Calculated properties

crystal; case; functional; remark; result
MoF₄(NCO)⁺ formation from gaseous MoF₅(NCO)⁺ by neutral loss of F; -; ωB97M-V//ωB97X-D3(BJ); not checked against measurements; fragmentation energy at 0 K 1.75 eV
hydroxylated monoclinic ZrO₂(1̄11) with 4.5 bridging OH nm⁻²; (cyclopentadienyl)trimethoxohafnium adsorbed, surface cell area 1.33 nm²; transition-state theory on optB88-vdW//r2SCAN+rVV10; "not checked against measurements; includes a rearrangement of the surface"; "Arrhenius activation energy of molecular desorption at 250 °C 3.19 eV; log10 of the molecular desorption rate constant in s⁻¹ at 150 °C -14.2; log10 of the molecular desorption rate constant in s⁻¹ at 250 °C -6.9; log10 of the molecular desorption rate constant in s⁻¹ at 350 °C -2.0; log10 of the molecular desorption rate constant in s⁻¹ at 450 °C 1.5"